We ran PBEsol on Nb2InC MAX phase and found that its volume is 15.5 Å³ per atom.

When tetragonal BeCu2GeTe4 in I-42m is calculated with HSE06, the formation energy is -0.25 eV per atom.

When CuSiAsS in R3m is calculated with AM05 (remark: doubtful: it includes the strain energy of another functional's geometry), the formation energy is -0.24 eV per atom.

We ran SCAN0 on rhombohedral BaTiO3 in R3m and found that its computed band gap is 4.85 eV. In experiments on BaTiO3 (perovskite, P4mm), the band gap is 3.3 eV (approximate).

We ran r²SCAN+D3(BJ) on monoclinic GeZr2O6 in Cm (remark: doubtful) and found that its hole mass (harmonic mean over directions) is 2.508 m_e.

When orthorhombic Mg2GaAsN4 in Pmn21 is calculated with LDA, the volume is 11.7 Å³ per atom.

We ran HSE06 on rhombohedral Mg2Cd3S3Se2 in R3m (biaxially strained by +3% in the (0001) plane, cell otherwise fixed) and found that its mean distance to the nearest neighbour is 2.580 Å, its shortest distance from Se to its first shell of neighbours is 2.614 Å and its longest distance from Se to its first shell of neighbours is 2.691 Å.

When tetragonal Ca2ScO3Cl in P4/nmm is calculated with r²SCAN+D3(BJ)-ATM, the computed smallest direct gap is 4.711 eV.

When ilmenite-type MnGeO3 in R-3 is calculated with PBEsol, the magnetic moment is 0.00 μB per atom.

We ran LDA+SOC on TaMoVCrC2 in P4mm (+1% uniaxial strain along [110]) and found that its computed band gap is 0.00 eV.

We ran HSE06 on monoclinic Cs2H2SSe in Pm and found that its volume is 33.6 Å³ per atom.

When monoclinic ScSbO4 in C2/m is calculated with PBEsol, the static dielectric constant is 11.0.

When SrAgAuGe2 in I-4m2 is calculated with PBEsol, the density of states within about 0.2 eV of the Fermi level is 0.305 states/eV per atom, the shear modulus (Hill average) is 34.04 GPa, the Young's modulus (Hill average) is 89.05 GPa, the elastic constant C11 is 133.3 GPa, the elastic constant C12 is 26.84 GPa and the elastic constant C13 is 63.06 GPa.

We ran HSE06 on triclinic WTiZrSnS8 in P-1 (remark: doubtful: the cell and its end members may not have kept one structure) and found that its energy of mixing from WTiSn2S8 and WTiZr2S8 in the C2/m structure is -5.031 meV/atom.

When tungstenite (WS2) in P63/mmc (ε_[1-100] = -1.5%, uniaxial) is calculated with PET-OMAD-S+D3(BJ) (machine-learned potential), the energy relative to the unstrained cell is 2.949 meV/atom and the uniaxial stress, positive in tension is -3.815 GPa.

We ran PBEsol on BaCu2O2 in I41/amd (remark: without LO-TO splitting) and found that its highest zone-center phonon is 610 cm⁻¹.